{"formula": "RbNbOI4", "sg": "C2", "xc": "r2SCAN+rVV10", "density of states effective mass of holes [m_0]": 3.3, "effective density of states in the valence band at room temperature [per cm³]": 1.5e+20, "energy separation between the two highest valence bands [eV]": 0.16}
{"formula": "LiCuPaTe3", "sg": "Cmcm", "xc": "r2SCAN+rVV10", "density of states effective mass of holes [m_0]": 2.1, "effective density of states in the valence band at room temperature [per cm³]": 7.5e+19, "separation of the two highest valence bands in the VBM spin channel [eV]": 0.00}
{"formula": "CoSbO2I", "sg": "P21/m", "xc": "r2SCAN+U+rVV10", "density of states effective mass of holes [m_0]": 3.1, "effective density of states in the valence band at room temperature [per cm³]": 1.4e+20, "separation of the two highest valence bands in the VBM spin channel [eV]": 0.04}
{"formula": "V3O7(OH)", "sg": "P2_1/m", "xc": "r2SCAN+rVV10", "density of states effective mass of holes [m_0]": 7.3, "effective density of states in the valence band at room temperature [per cm³]": 4.9e+20, "energy separation between the two highest valence bands [eV]": 0.00}
{"formula": "CoWTeO6", "sg": "P2_12_12", "xc": "r2SCAN+U+rVV10", "density of states effective mass of holes [m_0]": 4.4, "effective density of states in the valence band at room temperature [per cm³]": 2.3e+20, "separation of the two highest valence bands in the VBM spin channel [eV]": 0.29}
{"formula": "NpO2Br", "sg": "P2_1/m", "xc": "r2SCAN+rVV10", "density of states effective mass of holes [m_0]": 12, "effective density of states in the valence band at room temperature [per cm³]": 1e+21, "separation of the two highest valence bands in the VBM spin channel [eV]": 0.00}
{"formula": "MnN2Cl2", "sg": "C2/m", "xc": "r2SCAN+rVV10", "density of states effective mass of holes [m_0]": 9.7, "effective density of states in the valence band at room temperature [per cm³]": 7.5e+20, "separation of the two highest valence bands in the VBM spin channel [eV]": 0.00}
{"formula": "C7H4AgNO2S2", "sg": "P21/c", "xc": "r2SCAN+rVV10", "density of states effective mass of holes [m_0]": 6.0, "effective density of states in the valence band at room temperature [per cm³]": 3.7e+20, "energy separation between the two highest valence bands [eV]": 0.00}
{"formula": "UBr2Cl2", "sg": "C2/m", "xc": "r2SCAN+rVV10", "density of states effective mass of holes [m_0]": 12, "effective density of states in the valence band at room temperature [per cm³]": 1e+21, "separation of the two highest valence bands in the VBM spin channel [eV]": 0.01}
{"formula": "LiRhCl4", "sg": "P2/m", "xc": "r2SCAN+rVV10", "density of states effective mass of holes [m_0]": 6.1, "effective density of states in the valence band at room temperature [per cm³]": 3.8e+20, "energy separation between the two highest valence bands [eV]": 0.02}
{"formula": "GaSnBrCl4", "sg": "C2/m", "xc": "r2SCAN+rVV10", "density of states effective mass of holes [m_0]": 2.2, "effective density of states in the valence band at room temperature [per cm³]": 8.1e+19, "energy separation between the two highest valence bands [eV]": 0.18}
{"formula": "CoInTiS3", "sg": "P21/m", "xc": "r2SCAN", "density of states effective mass of holes [m_0]": 4.4, "effective density of states in the valence band at room temperature [per cm³]": 2.3e+20, "separation of the two highest valence bands in the VBM spin channel [eV]": 0.13}
{"formula": "Re2O7", "sg": "P2_12_12_1", "xc": "r2SCAN+rVV10", "density of states effective mass of holes [m_0]": 12, "effective density of states in the valence band at room temperature [per cm³]": 9.9e+20, "energy separation between the two highest valence bands [eV]": 0.00}
{"formula": "C2H10Cl4CuN2", "sg": "P2_1/c", "xc": "r2SCAN+rVV10", "density of states effective mass of holes [m_0]": 1.8, "effective density of states in the valence band at room temperature [per cm³]": 6.2e+19, "separation of the two highest valence bands in the VBM spin channel [eV]": 0.12}
{"formula": "Bi4O4I3Cl", "sg": "Amm2", "xc": "r2SCAN+rVV10", "density of states effective mass of holes [m_0]": 2.8, "effective density of states in the valence band at room temperature [per cm³]": 1.2e+20, "energy separation between the two highest valence bands [eV]": 0.12}
{"formula": "SnSO4", "sg": "P-1", "xc": "r2SCAN+rVV10", "density of states effective mass of holes [m_0]": 1.2, "effective density of states in the valence band at room temperature [per cm³]": 3.1e+19, "energy separation between the two highest valence bands [eV]": 0.28}